crystal; system; method; result
α-Al2O3; La-on-Al substitution adjacent to a La-on-Al substitution, charge +1, spin 1/2, about C1 symmetry; PBEsol on HSE06 geometries; "total spin population on the Al atoms -0.01 electrons; total spin population on the La atoms 0.04 electrons; total spin population on the O atoms 0.96 electrons"
wurtzite AlN; Zr-on-Al substitution adjacent to a Ti-on-Al substitution, charge +1, spin 1/2, about Cs symmetry; DD-PBE0 on HSE06 geometries; "total spin population on the Al atoms 0.05 electrons; total spin population on the N atoms 0.10 electrons; total spin population on the Ti atoms 0.80 electrons; total spin population on the Zr atoms 0.05 electrons"